Calculated properties

r²SCAN shifted to the HSE06 gap predicts that Nb3Sb(PO4)6 (R3) has a direct absorption onset at α = 1 μm⁻¹ of 2.82 eV, a calculated absorption threshold measured from the band-gap energy of 0.05 eV, a direct absorption onset at α = 10 μm⁻¹ of 3.43 eV, an optical absorption coefficient for vertical transitions at a wavelength of 589 nm of 0.00 per μm and a photovoltaic efficiency limit of a 0.5 μm film from direct optical transitions of 5.8 %. r2SCAN gives CuInGa (F-43m) a Fermi-level DOS projected onto Cu 3d orbitals (per eV per Cu atom) of 0.084, a Fermi-level DOS projected onto In 5s orbitals (per eV per In atom) of 0.086, a Fermi-level DOS projected onto In 5p orbitals (per eV per In atom) of 0.27, a Fermi-level DOS projected onto Ga 4s orbitals (per eV per Ga atom) of 0.086 and a Fermi-level DOS projected onto Ga 4p orbitals (per eV per Ga atom) of 0.33. r2SCAN gives MnPt3Sb8 (R-3) a Sb 5p orbital occupancy per atom of 3.3 and a Sb 5p-band center vs. EF (occupied states) of -3.12 eV. r²SCAN+rVV10 predicts that Cs3AuTe (P2_1/m) has a NN Au–Au separation of 2.90 angstrom, a nearest-neighbour Cs–Au distance of 3.43 angstrom and a nearest-neighbour Cs–Te distance of 3.72 angstrom. r²SCAN+rVV10 gives Ca2AuSi (R3m) a G-modulus of 15.5 GPa, a tensile modulus of 40.1 GPa, a Poisson's ratio ν of 0.29, a density ρ of 4.34 g/cm3, a bulk modulus of 26.7 GPa and a universal anisotropy index A^U of 3.9. r2SCAN gives Rb3TiOF5 (I4mm) a calculated energy band gap of 4.71 eV. r²SCAN+U predicts that V4O3F9 (P1) has a conduction-band effective mass of 16.00 m_0. r2SCAN gives Ba2Sr6Pd (Fm-3m) a nearest-neighbour Sr–Pd distance of 3.03 angstrom and a nearest-neighbour Ba–Sr distance of 4.38 angstrom.